Calculations on Cr2Mn [P-3m1, trigonal] with HISS yield a theoretical band gap of 0.00 eV.

Calculations on Nb6PtAl [Pm-3, cubic] with HSE06 (remark: doubtful: it includes the strain energy of another functional's geometry) yield an energy of formation of -0.40 eV/atom.

With optB88-vdW, we obtain for Pt5In(010) surface [Cmmm, orthorhombic] (6.0 Å thick) a work function of 5.73 eV.

Calculations on NiBi [Cmcm, orthorhombic] with MS-PBEl (remark: doubtful: it includes the strain energy of another functional's geometry) yield an energy of formation of 0.07 eV/atom. Experiment gives NiBi (P63/mmc) a formation enthalpy of -7.8 kJ/mol.